DFT results

a-GaZnO (Ga:Zn = 2:1), O atom (neighbours Ga at 1.84 Å (which has 4 O), Ga at 1.86 Å (4 O), Ga at 1.89 Å (5 O)), pristine, quenched model 3, 1 eV broadening, energies calibrated against the measured ZnO peak by r2SCAN with half a core hole (remark: such values missed their lab check; a learned potential made the glass) → leading-edge position of the O K-edge XAS at σ_abs = 0.25 Mb 533.47 eV, centroid energy of the O K-edge absorption spectrum between 528 and 548 eV 539.42 eV, O K-edge absorption peak energy (single peak) 538.3 eV
OH-saturated 4H-SiC(0001), each outermost Si carrying one OH, ordered monolayer of the silanetriol C11H26O4Si (O-H* + R-Si(OH)3 → O-Si(OH)2R* + H2O, R = 11-hydroxyundecyl), surface density 4.88 molecules per nm², 2 in each cell by rev-vdW-DF2 (remark: not checked against measurements; on the hexagonally stacked one of this polytype's two terraces; the silanes aren't cross-linked) → SAM formation energy per molecule vs the unfunctionalized surface and gas-phase precursor (negative if exothermic) -0.75 eV, reaction energy per unit area relative to the uncoated surface and gas-phase molecules (negative = favorable) -3.7 eV/nm²